DFT (r2SCAN) run on lithium pentafluorooxotellurate(VI) in P1 finished: K0 = 17 GPa
DFT (r2SCAN) run on Y3Sc2Al3O12 in Ia-3d finished: K0 = 171 GPa
DFT (PBEsol) run on TaWAu intermetallic in P4/nmm finished: K0 = 251 GPa
DFT (r2SCAN) run on Co2TiSi (cobalt titanium silicide) in Fm-3m finished: K0 = 218 GPa